Calculated properties

cubic Pt (platinum) in #225, Br in an interstitial position, HBr and H2 partial pressures of 1 bar each, compound formation neglected by r2SCAN+rVV10 on rescaled r2SCAN geometries (remark: not checked against measurements; run without spin, though r2SCAN would give the crystal moments; the small cell strains the interstitial, raising its energy) => log₁₀ solubility of Br (Br/host atomic ratio) at 100 °C -104.5, log₁₀ solubility of Br (Br/host atomic ratio) at 400 °C -60.4, log₁₀ solubility of Br (Br/host atomic ratio) at 800 °C -39.8